Co3OF5 (P-1, #2) was studied in r2SCAN+U, where its oxygen electric field gradient (Vzz) equals -3.54 ×10²¹ V/m², its EFG asymmetry parameter η at the O site equals 0.31, its unsigned quadrupole coupling constant (QCC) of O equals 2.19 MHz and its highest ν_NQR(O) equals 0.645 MHz.
Rb2Zn2F7 (rubidium zinc fluoride) (Cmmm, #65) was studied in DFT-r2SCAN, where its rubidium electric field gradient (Vzz) equals 0.91 ×10²¹ V/m², its EFG asymmetry parameter η at the Rb site equals 0.00, its unsigned quadrupole coupling constant (QCC) of Rb equals 2.92 MHz, its highest ν_NQR(Rb) equals 1.46 MHz, its zinc electric field gradient (Vzz) equals -2.19 ×10²¹ V/m² and its EFG asymmetry parameter η at the Zn site equals 0.70.
Within DFT-r2SCAN, ScIr3Si7 (R-3c) is found to have a scandium electric field gradient (Vzz) of 1.35 ×10²¹ V/m², an EFG asymmetry parameter η at the Sc site of 0.00, an unsigned quadrupole coupling constant (QCC) of Sc of 7.16 MHz and a highest ν_NQR(Sc) of 1.53 MHz.
Within r2SCAN+rVV10, Tl2CdBr2Cl2 (Ama2) is found to have a cadmium electric field gradient (Vzz) of 1.86 ×10²¹ V/m², an EFG asymmetry parameter η at the Cd site of 0.55, a bromine electric field gradient (Vzz) of 19.9 ×10²¹ V/m², an EFG asymmetry parameter η at the Br site of 0.36, an unsigned quadrupole coupling constant (QCC) of Br of 149 MHz and a highest ν_NQR(Br) of 75.9 MHz.
La6PdZn2 intermetallic (P-62m, #189) was studied in DFT-r2SCAN, where its palladium electric field gradient (Vzz) equals 11.4 ×10²¹ V/m², its EFG asymmetry parameter η at the Pd site equals 0.00, its unsigned quadrupole coupling constant (QCC) of Pd equals 182 MHz, its highest ν_NQR(Pd) equals 54.5 MHz, its zinc electric field gradient (Vzz) equals 3.90 ×10²¹ V/m² and its EFG asymmetry parameter η at the Zn site equals 0.00.
TaNb2AlB8 (tantalum niobium aluminum boride) (P6/mmm, #191) was studied in DFT-r2SCAN, where its tantalum electric field gradient (Vzz) equals 10.4 ×10²¹ V/m², its EFG asymmetry parameter η at the Ta site equals 0.00, its unsigned quadrupole coupling constant (QCC) of Ta equals 799 MHz, its highest ν_NQR(Ta) equals 171 MHz, its niobium electric field gradient (Vzz) equals 3.98 ×10²¹ V/m² and its EFG asymmetry parameter η at the Nb site equals 0.00.
Within r2SCAN+rVV10, RbSrSbCl6 (P312, #149) is found to have a chlorine electric field gradient (Vzz) of 9.88 ×10²¹ V/m², an EFG asymmetry parameter η at the Cl site of 0.28, an unsigned quadrupole coupling constant (QCC) of Cl of 19.5 MHz and a highest ν_NQR(Cl) of 9.89 MHz.
Within DFT-r2SCAN, La8PdGe5 (lanthanum palladium germanide) (I-4, #82) is found to have a palladium electric field gradient (Vzz) of -20.5 ×10²¹ V/m², an EFG asymmetry parameter η at the Pd site of 0.00, an unsigned quadrupole coupling constant (QCC) of Pd of 328 MHz and a highest ν_NQR(Pd) of 98.3 MHz.